## SrMgPt2Zn (space group I-4m2), (100) surface, 4.2 Å film
PET-MAD-S 1.6 (machine-learned potential) results
surface energy γ: 1.03 J/m2